Calculated properties

## LuWN$_{3}$ (space group No. 12)
GGA-PBEsol results
remark: doubtful: the gap is so narrow that the bands may be inverted
electron effective mass: 0.37 mₑ

## AgZnTe$_{2}$ (space group No. 122)
PET-OMat-S (machine-learned potential) results
C$_{44}$: 3.84 GPa
ν$_{H}$: 0.453

## B2AsSb (space group Aem2)
r²SCAN results
density: 5.725 g/cc
mean NN distance: 2.121 angstrom
cell parameter a: 7.119 angstrom
cell parameter along the b axis: 7.107 angstrom
c-axis lattice parameter: 10.01 angstrom
average nearest-neighbor distance at the 4-coordinate B site: 2.178 angstrom

## SrAu$_{3}$Al$_{2}$ (space group No. 191)
SevenNet-0 (machine-learned potential) results
volume: 21.3 Å3/atom

## SnSi$_{3}$O$_{8}$ (space group No. 5), (001) plane strained biaxially by +3%
r²SCAN results
remark: doubtful: the cell's symmetry or starting geometry may have kept it from a lower structure
directional harmonic mean hole mass ⟨1/m$_{h}$*⟩⁻¹: 3.152 mₑ
strain energy: 1.473 meV/atom

## TaNb$_{2}$N$_{3}$ (space group No. 71), pressure: 6 GPa
r²SCAN results
volume: 10.6 Å3/atom

## SrPtMnGe$_{2}$ (space group No. 119)
MACE-MPA-0 (machine-learned potential) results
volume: 19.9 Å3/atom

## T′-La2CuO4 (space group I4/mmm), +0.8% biaxial strain in the (100) plane
MACE-MPA-0 (machine-learned potential) results
strain energy: 1.043 meV/atom
mean in-plane stress σ$_{∥}$ (positive = tensile): 1.410 GPa

## Ga$_{6}$PAs$_{5}$ (space group No. 8), (010) plane strained biaxially by -2%
HSE06@PBE results
calculated E$_{g}$^dir: 1.558 eV

## AgNi3Cu3Al (space group R3m)
GGA-PBEsol results
N(E) within ~0.2 eV of E$_{F}$: 0.558 states/eV per atom

## LaTa$_{2}$Ge$_{2}$ (space group No. 139), (100) plane strained biaxially by -1.5%
TASK results
N(E) within ~0.2 eV of E$_{F}$: 0.256 states/eV per atom

## Au$_{2}$Ag$_{6}$As (space group No. 71)
BEEF-vdW results
N(E) within ~0.2 eV of E$_{F}$: 0.322 states/eV per atom

## Mn$_{4}$Fe$_{2}$PbSn (space group No. 115)
PBEsol+DMFT results
remark: not the ground state
largest persistent d-electron local moment in the paramagnet: 3.172 μB
instantaneous d-shell moment (maximum over sites): 3.406 μB

## MoPtB$_{2}$ (space group No. 62)
r²SCAN results
volume: 10.8 Å3/atom

## Au$_{2}$AlInO$_{4}$ (space group No. 166)
HISS results
volume: 12.7 Å3/atom

## Mg$_{2}$Al$_{2}$O$_{5}$ (space group No. 194)
MACE-MPA-0 (machine-learned potential) results
ΔE$_{f}$: -2.91 eV/atom